Computed values

When the gas-phase dissociative electron attachment e⁻ + RhCp(C2H4)(CO) → RhCp(C2H4)⁻ + CO is calculated with r2SCAN-D4//ωB97X-D3(BJ) (remark: not checked against measurements), the 0 K thermochemical threshold energy is 1.38 eV. When an O atom (bonded to 2 Ga and 1 Zn; 2.73 Å from the defect) at interstitial H (charge +1; as a hydroxyl; nearest metals Zn at 2.4 Å, Ga at 2.4 Å, Ga at 2.5 Å, Ga at 2.5 Å and Zn at 2.6 Å) in In-Ga-Zn oxide (amorphous, 1:3:6 metal atomic ratio) is calculated with HSE06 on r2SCAN geometries (remark: such values missed their lab check; a learned potential made the glass; includes a lasting rearrangement of the glass), the C_Q(¹⁷O) is 4.64 MHz. We ran r2SCAN + spin-orbit coupling + a Boltzmann size-effect model on L21 Cu2HfAl (averaged over orientations, single crystal with fully diffuse surfaces) (remark: not checked against measurements; its bulk resistivity comes from a calculation that missed its lab check) and found that its ρ_film (5 nm, 295 K) is 24.7 μΩ cm, its ρ_film (10 nm, 295 K) is 18.8 μΩ cm, its ρ_film (20 nm, 295 K) is 15.8 μΩ cm and its ρ_film (50 nm, 295 K) is 14.1 μΩ cm. We ran HSE06 on r2SCAN geometries on the intrinsic SF on (111) in CdSe (cadmium selenide) (F-43m) and found that its planar fault energy is -1.0 mJ/m².